According to transition-state theory on HSE06-D3(BJ)//r2SCAN+rVV10, (tert-butyl)(dimethylamino)dimethylsilane adsorbed on amorphous SiO2 with 4.1 OH/nm² (1.45 nm² surface unit cell, gas-phase pressure of 10 Pa) (remark: not checked against measurements; one patch of a glass that a learned potential made; the slab has a lower form) has a base-10 logarithm of the equilibrium fractional coverage of the intact adsorbate at 250 °C, without reactions of -5.0.

According to transition-state theory on rev-vdW-DF2//r2SCAN+rVV10, HfCl4 adsorbed on a full inhibitor layer of pentanenitrile (bound by BuCN → C5H8N* + ½ H2; 2.5 per nm²) on bare Ru(0001) (1.57 nm² cell, gas at 10 Pa) (remark: not checked against measurements; the inhibitors move aside, over an unknown barrier; with estimated vibrations) has a base-10 logarithm of the equilibrium fractional coverage of the intact adsorbate at 250 °C, without reactions of 0.0.

At the transition-state theory on rev-vdW-DF2//r2SCAN+rVV10 level, TiCl4 adsorbed on a full inhibitor layer of butanethiol (bound by BuSH + OH* → C4H9S* + H2O; 2.7 per nm²), less one molecule per cell, on amorphous TiO2 with 4.1 OH/nm² (1.46 nm² surface unit cell, gas-phase pressure of 10 Pa) (remark: not checked against measurements; one patch of a glass that a learned potential made; with estimated vibrations) shows a base-10 logarithm of the equilibrium fractional coverage of the intact adsorbate at 250 °C, without reactions of -0.8.

At the transition-state theory on r2SCAN+rVV10 level, tricarbonyl(cycloheptatriene)molybdenum adsorbed on NH2/NH-terminated amorphous Si3N4 (4.3 NH2/nm², 4.3 NH/nm²) (1.16 nm² surface unit cell, gas-phase pressure of 10 Pa) (remark: not checked against measurements; one patch of a glass that a learned potential made; the slab has a lower form) shows a base-10 logarithm of the equilibrium fractional coverage of the intact adsorbate at 250 °C, without reactions of -5.8.

At the transition-state theory on optB88-vdW//r2SCAN+rVV10 level, tetrakis(dimethylamido)hafnium adsorbed on a full inhibitor layer of benzotriazole (bound by benzotriazole → C6H5N3*; 2.0 per nm²) on bare W(110) (1.48 nm² cell, gas at 10 Pa) (remark: not checked against measurements; with estimated vibrations) shows a base-10 logarithm of the equilibrium fractional coverage of the intact adsorbate at 250 °C, without reactions of -4.0.

At the transition-state theory on r2SCAN+rVV10 level, MoOCl4 adsorbed on a full inhibitor layer of acetylacetone (enol) (bound by Hacac → C5H7O2* + ½ H2; 3.4 per nm²) on clean TiN(100) surface (1.78 nm² surface unit cell, gas-phase pressure of 10 Pa) (remark: not checked against measurements; each molecule is taken to wait as the bound ion; its electronic state is in doubt; the adsorbed precursor is ionized, so this holds only at about one per cell; with estimated vibrations) shows a base-10 logarithm of the equilibrium fractional coverage of the intact adsorbate at 400 °C, without reactions of 0.0.

At the transition-state theory on HSE06-D3(BJ)//r2SCAN+rVV10 level, bis(dimethylamino)dimethylsilane adsorbed on amorphous Al2O3 with 7.2 OH/nm² (1.11 nm² surface unit cell, gas-phase pressure of 10 Pa) (remark: not checked against measurements; one patch of a glass that a learned potential made; the slab has a lower form) shows a base-10 logarithm of the equilibrium fractional coverage of the intact adsorbate at 250 °C, without reactions of -4.7.

At the transition-state theory on r2SCAN+rVV10 level, tetrakis(dimethylamido)hafnium adsorbed on a full inhibitor layer of trichloro(propyl)silane (bound by Si(nPr)Cl3 → SiC3H7Cl2* + Cl*; 2.0 per nm²), less one molecule per cell, on bare Cu(111) (1.48 nm² cell, gas at 10 Pa) (remark: not checked against measurements; with estimated vibrations) shows a base-10 logarithm of the equilibrium fractional coverage of the intact adsorbate at 250 °C, without reactions of -4.0.

According to transition-state theory on optB88-vdW//r2SCAN+rVV10, H2 adsorbed on bare Mo(110) (1.12 nm² cell, gas at 10 Pa) (remark: not checked against measurements) has a base-10 logarithm of the equilibrium fractional coverage of the intact adsorbate at 250 °C, without reactions of -6.4.

According to transition-state theory on optB88-vdW//r2SCAN+rVV10, (dimethylamino)trimethylsilane adsorbed on GaN(0001) with θ(OH) = 0.75 and θ(H2O) = 0.25 per top-layer Ga atom (1.05 nm² surface unit cell, gas-phase pressure of 10 Pa) (remark: not checked against measurements; the polar slab has an unscreened field; the slab has a lower form) has a base-10 logarithm of the equilibrium fractional coverage of the intact adsorbate at 250 °C, without reactions of -7.0.

At the transition-state theory on rev-vdW-DF2//r2SCAN+rVV10 level, tetrakis(dimethylamido)molybdenum adsorbed on native oxide of molybdenum, modeled as amorphous MoO3 with 4.1 OH per nm² (1.46 nm² surface unit cell, gas-phase pressure of 10 Pa) (remark: not checked against measurements; one patch of a glass that a learned potential made) shows a base-10 logarithm of the equilibrium fractional coverage of the intact adsorbate at 250 °C, without reactions of 0.0.

At the transition-state theory on rev-vdW-DF2//r2SCAN+rVV10 level, bis(ethylcyclopentadienyl)ruthenium adsorbed on a full inhibitor layer of (dimethylamino)trimethylsilane (bound by SiMe3(NMe2) + H* → SiC3H9* + C2H7N; 3.4 per nm²), less one molecule per cell, on Si(100)-(2×1) surface with one OH and one H per dimer and all OH groups aligned on one side of the row (1.18 nm² surface unit cell, gas-phase pressure of 10 Pa) (remark: not checked against measurements; with estimated vibrations) shows a base-10 logarithm of the equilibrium fractional coverage of the intact adsorbate at 250 °C, without reactions of -6.7.